| crystal | space group | case | method | remark | result |
|---|---|---|---|---|---|
| near-interfacial V_O defect containing 2 added F atoms, a-HfO2 on a-In3GaZn2O8 | - | at a depth of 2.9 Å in amorphous In3GaZn2O8 from interface 1 | HSE06 | one site in one model; includes a wider rearrangement of the stack; a lower structure may be missing; its depth differs with its charge; not checked against measurements | binding energy of 2 F atoms relative to separate interstitials 5.4 Å into amorphous In3GaZn2O8 (positive if bound), Fermi level at the amorphous In3GaZn2O8 valence-band edge 3.18 eV; Eb (positive = bound) vs. 2 isolated interstitial F atoms 5.4 Å into a-In3GaZn2O8, EF at midgap of a-In3GaZn2O8 3.18 eV |
| SnF4⁻ + CO⁺ ion-pair channel of gas-phase SnF4(CO) under electron impact | - | - | CCSD(T)//ωB97X-D3(BJ) | not checked against measurements | thermochemical reaction threshold ΔE(0 K) 11.90 eV |
| polar orthorhombic (Pca21) HfO2 with Sr on 3.12% of the cation sites and Mo on 3.12% of the cation sites | - | fully relaxed, one Hf30SrMoO64 special quasirandom structure (SQS), single-domain, x_1 along the long axis and x_3 along P, with P referenced to fluorite | HSE06 | not checked against measurements | stiffness coefficient C11 273 GPa; stiffness coefficient C22 387 GPa; stiffness coefficient C33 379 GPa; stiffness coefficient C23 119 GPa; stiffness coefficient C13 69 GPa; stiffness coefficient C12 102 GPa |
| hydroxylated monoclinic HfO2 (001) with a bridging OH density of 7.6 nm⁻² | - | reaction O-H* + BCl3 → O-BCl2* + HCl (first ligand exchange), simulation cell of area 1.06 nm² | transition-state theory on r2SCAN+rVV10 | this method missed its lab check on barriers; a higher saddle may lie on the way; a lower path may exist | log10(k/s⁻¹) from the adsorbed state at 100 °C -0.6; log10(k/s⁻¹) from the adsorbed state at 200 °C 2.4; log10(k/s⁻¹) from the adsorbed state at 300 °C 4.4; log10(k/s⁻¹) from the adsorbed state at 400 °C 5.8 |
| zinc blende GaAs | F-43m | W in an interstitial position, charge +1, spin 1/2, about C3v symmetry, nucleus: Ga with 4 As at 2.40 to 2.59 Å and 1 W at 2.58 Å, 2.58 Å from the atom with the most spin, mean of 3 alike | DD-PBE0 on HSE06 geometries | - | ∫(ρ↑ − ρ↓) dV over the atom's Voronoi cell 0.007 electrons |
| amorphous InGaZnO4 with an amorphous SiO2 overlayer | - | Si atom (bonded to 3 O at 1.62 to 1.65 Å and 1 Si at 2.39 Å; 1.3 Å from the defect's centre; 3.8 Å into the amorphous SiO2 from the interface) at an O vacancy (charge 0; 3.2 Å into the amorphous SiO2 from the interface) in a stack | PBEsol ΔSCF on HSE06 geometries | atoms' shifts narrowly missed their lab check; one small model of the interface; the frozen core made Si's shifts 12% too large in test molecules | ΔBE(Si 2p) vs. the interior mean of defect-free amorphous SiO2 -0.84 eV; initial-state contribution to the Si 2p core-level shift relative to the mean line position inside defect-free amorphous SiO2 -0.23 eV; final-state relaxation component of the silicon 2p photoemission shift from the average line inside the amorphous SiO2 before the defect is introduced -0.61 eV |
| Nb4N3 | I4/mmm | Os in an interstitial position | RPBE on r2SCAN geometries | not checked against measurements | Os defect formation energy (reference: elemental bulk Os) 6.07 eV |
| m-HfO2(010) with TiN(001) top and bottom electrodes | - | added C atom (bonded to 5 Ti at 2.04 to 2.16 Å; in the electrode's outer plane) at C on N's site (in the electrode's outer plane) in a stack | r2SCAN ΔSCF | atoms' shifts narrowly missed their lab check; one small model of the interface; the stack has a lower, rebuilt form; the oxide's binding energies are probably too high | C 1s BE (vs. EF, calibrated to one measured line) 281.88 eV |